Computed values

H-terminated Ge(111) (one H per surface Ge atom), etch step (*Ge)Si(OH)3 + HCl(g) → *GeH + SiCl(OH)3(g) (HCl breaking the last Si-Ge back bond), 1.25 nm² cell by HSE06-D3(BJ)//r2SCAN+rVV10 (remark: r2SCAN+rVV10 missed its lab check on barriers) → E(TS) − E(adsorbed reactants) 1.28 eV, transition state energy E_TS referenced to the free reactants 0.89 eV, reverse activation energy relative to the adsorbed products 1.70 eV
diamond(001)-2×1 with H on all other surface sites, reaction H(g) + F* → HF(g) (abstraction by a radical) at a surface C atom, a neighbouring C bears H, 1.01 nm² cell by r2SCAN+rVV10 (remark: this method missed its lab check on barriers) → surface reaction barrier from the adsorbed reactant, E_act 0.87 eV, relative energy of the transition state (zero = separated reactants) 0.80 eV, reverse activation energy from the adsorbed products 2.03 eV, overall energy barrier including desorption (largest rise from any state to a later one) 0.87 eV
amorphous Al2O3 (7.2 F nm⁻²), ligand transfer F* + HCOOH → HCOO* + HF, which hands HCOO to a top Al atom (originally bonded to 2 O and 2 F), 1.11 nm² cell by RPBE//r2SCAN+rVV10 (remark: r2SCAN+rVV10 missed its lab check on barriers; no saddle was found; one patch of a glass that a learned potential made; the barrier may be largely the molecule's release from another site; the ligand ends on another atom; the surface is metastable, as it has a lower form) → forward activation barrier starting from the adsorbed reactant 0.72 eV
a-SiO2 (4.1 F/nm²), etch step (*O)2SiF2 + COF2(g) → (*O)SiF3 + *OCOF (COF2 breaking the Si-O back bond; once the site has reacted with 1 HF), at the Si that starts bonded to F at 1.56, F at 1.57, O at 1.60 and O at 1.60 Å, whose 1.60 Å bond breaks, 1.45 nm² cell by rev-vdW-DF2//r2SCAN+rVV10 (remark: r2SCAN+rVV10 missed its lab check on barriers; one patch of a glass that a learned potential made; one site of one small amorphous model; the surface is metastable, as it has a lower form) → E(TS) − E(adsorbed reactants) 1.77 eV, transition state energy E_TS referenced to the free reactants 1.40 eV, reverse barrier height 1.93 eV, overall reaction barrier, taken as the greatest climb from any state to one after it 1.77 eV
amorphous phase of Hf2Si2O5N2, reaction Hf-N + H2 → Hf-H + H-N of one molecule with one Hf-N bond, at one 2.22 Å bond picked as typical, with the attacked Hf bonded to 3 O and 4 N, and the leaving N to 4 Hf at angles of 94°, 112° and 113° to the bond by PBE0-D3(BJ) on r2SCAN+rVV10 geometries (remark: barely checked against measurements; a learned potential made the glass; other bonds change too; probably about 0.2 eV too low, to judge by coupled cluster on molecules; the search is unsure in glasses with a metal; the attacked bond doesn't fully break) → transition-state energy above the molecule's lowest state beside the bond 1.76 eV
hydrogen-passivated silicon (001) 2×1 surface having SB steps without rebonded edge atoms, reaction SnH4(g) + H* → SnH3* + H2(g) (exchange with a surface group; the molecule's Sn atom gives one of its own H atoms to the leaving group, and takes the surface's) at a surface Si atom at a step's edge, 4.73 nm² cell by r2SCAN+rVV10 (remark: not checked against measurements) → surface reaction barrier from the adsorbed reactant, E_act 2.00 eV, relative energy of the transition state (zero = separated reactants) 1.78 eV, reverse activation energy from the adsorbed products 2.15 eV, overall energy barrier including desorption (largest rise from any state to a later one) 2.00 eV
H-covered GaP(001)-2×2, reaction Ga(CH3)3(g) + H* → Ga(CH3)2* + CH4(g) (exchange with a surface group; the molecule's C atom bonds to the surface group's H atom, and the rest of the molecule stays on the surface) at a surface P atom, one H on each dimer, 1.18 nm² cell by RPBE//r2SCAN+rVV10 (remark: not checked against measurements) → surface reaction barrier from the adsorbed reactant, E_act 0.74 eV, relative energy of the transition state (zero = separated reactants) 0.86 eV, overall energy barrier including desorption (largest rise from any state to a later one) 0.86 eV
bare (001) surface of monoclinic WO3, reaction H2O → OH* + H* (dissociative adsorption), 1.08 nm² cell by r2SCAN+rVV10 (remark: this method missed its lab check on barriers) → surface reaction barrier from the adsorbed reactant, E_act 1.20 eV, relative energy of the transition state (zero = separated reactants) -0.04 eV, activation energy of the reverse reaction 0.09 eV, effective energy barrier (largest climb from any state to any later state on the path) 1.20 eV
β-Si3N4(0001) with 6.0 NH2 and 6.0 NH per nm², reaction N-H* + Zr(OMe)4 → N-Zr(OMe)3* + MeOH (first ligand exchange), 1.50 nm² cell by RPBE//r2SCAN+rVV10 (remark: r2SCAN+rVV10 missed its lab check on barriers) → E(TS) − E(adsorbed reactants) 1.06 eV, transition state energy E_TS referenced to the non-interacting reactants 1.22 eV, reverse activation energy relative to the adsorbed products 0.49 eV
α-AlF3(01-12) carrying one AlF3 adspecies, ligand transfer F* + Si(CH3)3(NMe2) → NMe2* + SiF(CH3)3, which hands NMe2 to the added Al atom (originally bonded to 5 F), 1.92 nm² cell by rev-vdW-DF2//r2SCAN+rVV10 (remark: r2SCAN+rVV10 missed its lab check on barriers) → forward activation barrier starting from the adsorbed reactant 1.44 eV, apparent activation barrier relative to the separated reactants 0.04 eV, reverse barrier (from the adsorbed state) 0.87 eV
Cl-terminated (-111) surface of monoclinic HfO2 with 9.2 Cl atoms per nm², ligand transfer Cl* + SiI(CH3)3 → I* + SiCl(CH3)3, which hands I to a top Hf atom (originally bonded to 4 O and 3 Cl), 1.31 nm² cell by r2SCAN+rVV10 (remark: this method missed its lab check on barriers; a lower path may exist; includes the strain of a crowded layer) → forward activation barrier starting from the adsorbed reactant 2.11 eV, apparent activation barrier relative to the separated reactants 1.69 eV
hydroxylated beta-Ga2O3 (010) surface with 5.8 terminal and 5.8 bridging OH groups per square nanometre, reaction O-GaEt2* + N2O → O-GaEt(OEt)* + N2 (oxidant's insertion; following O-H* + GaEt3 → O-GaEt2* + C2H6; the grafted Ga is bonded to one O and one OH of the surface), 1.37 nm² cell by r2SCAN+rVV10 (remark: not checked against measurements) → surface reaction barrier from the adsorbed reactant, E_act 2.07 eV, relative energy of the transition state (zero = separated reactants) 1.64 eV, reverse activation energy from the adsorbed products 5.07 eV, overall energy barrier including desorption (largest rise from any state to a later one) 2.07 eV
hydroxylated bixbyite In2O3(111), with 3.4 bridging OH per nm², reaction O-H* + GaMe3 → O-GaMe2* + CH4 (first ligand exchange), 1.78 nm² cell by r2SCAN+rVV10 (remark: this method missed its lab check on barriers; a higher saddle may lie on the way) → surface reaction barrier from the adsorbed reactant, E_act 0.94 eV, relative energy of the transition state (zero = separated reactants) -0.60 eV, barrier for the back reaction out of an intermediate 1.49 eV, overall energy barrier including desorption (largest rise from any state to a later one) 0.94 eV
H-terminated GaN(0001)-(2×2) with N adatoms, reaction Zn(C2H5)2(g) + H* → ZnC2H5* + C2H6(g) (exchange with a surface group; the molecule's C atom bonds to the surface group's H atom, and the rest of the molecule stays on the surface) at a surface N adatom, 1.05 nm² cell by rev-vdW-DF2//r2SCAN+rVV10 (remark: not checked against measurements; a lower path may exist) → surface reaction barrier from the adsorbed reactant, E_act 1.45 eV, relative energy of the transition state (zero = separated reactants) 0.95 eV, reverse activation energy from the adsorbed products 2.06 eV, overall energy barrier including desorption (largest rise from any state to a later one) 1.45 eV